First-principles data

Crystal	Space group	Method	V/N [Å3/atom]
monoclinic Ga4TeSeS2	Cm	HSE06+D3(BJ)	23.9